Crystal  Symmetry  Case  Method  Remark  Result
tetragonal Ta3Ir4Ag  P4/mmm, #123  -  MACE-MPA-0 (machine-learned potential)  -  elastic stiffness coefficient c44 78.14 GPa; VRH Poisson's ratio 0.340; longitudinal wave velocity of the polycrystalline aggregate 4.122 km s⁻¹; shear sound speed (polycrystalline) 2.032 km s⁻¹; θ_D from elastic constants 267.7 K
tetragonal YMnCuP2  I-4m2, #119  -  MACE-MPA-0 (machine-learned potential)  not the ground state  elastic stiffness coefficient c44 56.82 GPa; VRH Poisson's ratio 0.259; longitudinal wave velocity of the polycrystalline aggregate 5.240 km s⁻¹; shear sound speed (polycrystalline) 2.989 km s⁻¹; θ_D from elastic constants 402.8 K
TiVHf2S8  P-3m1  -  rVV10  -  elastic stiffness coefficient c44 12.02 GPa; maximum spin magnetic moment on a single atom 1.124 Bohr magnetons; VRH Poisson's ratio 0.242
Nb2Rh2InSb  I-42d  -  PET-OMAD-S (machine-learned potential)  -  elastic stiffness coefficient c44 64.40 GPa; VRH Poisson's ratio 0.313; longitudinal wave velocity of the polycrystalline aggregate 5.159 km s⁻¹; shear sound speed (polycrystalline) 2.692 km s⁻¹; θ_D from elastic constants 335.3 K
tetragonal CrFe5Pd2  I4/mmm, #139  -  PBEsol  doubtful  elastic stiffness coefficient c44 136.7 GPa; VRH Poisson's ratio 0.253; longitudinal wave velocity of the polycrystalline aggregate 5.707 km s⁻¹; shear sound speed (polycrystalline) 3.281 km s⁻¹; θ_D from elastic constants 476.3 K
trigonal Pb2SnS2Te  P-3m1, #164  -  PET-OMAD-S (machine-learned potential)  -  elastic stiffness coefficient c44 45.79 GPa; VRH Poisson's ratio 0.282; longitudinal wave velocity of the polycrystalline aggregate 3.428 km s⁻¹; shear sound speed (polycrystalline) 1.890 km s⁻¹; θ_D from elastic constants 208.1 K
rhombohedral Sr3Y4O9  R3, #146  -  MACE-MPA-0 (machine-learned potential)  -  elastic stiffness coefficient c44 34.58 GPa; VRH Poisson's ratio 0.308; longitudinal wave velocity of the polycrystalline aggregate 5.963 km s⁻¹; shear sound speed (polycrystalline) 3.141 km s⁻¹; θ_D from elastic constants 410.2 K
tetragonal AgNi  P4/mmm, #123  -  EAM (force field)  -  elastic stiffness coefficient c44 58.61 GPa; VRH Poisson's ratio 0.366; longitudinal wave velocity of the polycrystalline aggregate 4.316 km s⁻¹; shear sound speed (polycrystalline) 1.987 km s⁻¹; θ_D from elastic constants 273.0 K
tetragonal HfMgTi2Sb2  I4mm, #107  constrained to the HfMgTi2Bi2 lattice  SevenNet-0 (machine-learned potential)  -  elastic stiffness coefficient c44 4.73 GPa; VRH Poisson's ratio 0.386; longitudinal wave velocity of the polycrystalline aggregate 2.912 km s⁻¹; shear sound speed (polycrystalline) 1.257 km s⁻¹; θ_D from elastic constants 148.1 K
Mg2Zn2S3Te  R3m  on the lattice of Mg2Cd2S3Te  PBEsol  -  elastic stiffness coefficient c44 15.80 GPa; VRH Poisson's ratio 0.250; longitudinal wave velocity of the polycrystalline aggregate 4.225 km s⁻¹; shear sound speed (polycrystalline) 2.438 km s⁻¹; θ_D from elastic constants 271.6 K
TiAg2Al  Fm-3m  -  PBEsol  -  elastic stiffness coefficient c44 82.09 GPa; VRH Poisson's ratio 0.385
cubic Sc2PdZn  Fm-3m, #225  -  rev-vdW-DF2  -  elastic stiffness coefficient c44 49.06 GPa; VRH Poisson's ratio 0.322; longitudinal wave velocity of the polycrystalline aggregate 5.018 km s⁻¹; shear sound speed (polycrystalline) 2.571 km s⁻¹; θ_D from elastic constants 326.3 K